DFT results

According to r²SCAN on r²SCAN+rVV10 geometries, a surface Cu atom (bonded to 9 Cu, and to S of the adsorbate; 0.1 Å above the adsorbate-free surface's top heavy atom) beside intact adsorbed HexSH on pristine copper (111) substrate (areal coverage of 0.67 per square nanometer) has a Bader charge of Cu (ground state) of 0.09 e and a Bader charge of Cu (with the core hole, counting its charge) of 0.59 e.